Calculated properties

crystal, space group, functional, hole density-of-states effective mass [m0], effective density of states for holes at T = 300 K [cm^-3], energy offset between the first and second valence bands [eV]
HgGeI4, C2/m, r2SCAN+rVV10, 3.3, 1.5e+20, 0.29